bcc iron (space group Im-3m, No. 229) / LDA (VWN) / N(E) within ~0.2 eV of EF 0.998 states/eV per atom / Fermi velocity averaged over the Fermi surface 3.963 10⁵ m/s / electron spin polarization in an energy window around EF 44.64 % / highest spin magnetic moment among all atomic sites 2.188 μB [measured: ordered moment 2.22 μB (bcc, for Fe, polarised neutron diffraction)]
tetragonal PtRhAl₄ (space group P4/mmm, No. 123), +1.5% uniaxial deformation along [100] / RPBE / N(E) within ~0.2 eV of EF 0.422 states/eV per atom
tetragonal ditantalum boride (space group I4/mcm, No. 140) / r2SCAN / N(E) within ~0.2 eV of EF 0.428 states/eV per atom
Hf₃TaS₆Se₂, sheet, biaxial in-plane strain ε = +6% / SCAN / N(E) within ~0.2 eV of EF 0.396 states/eV per atom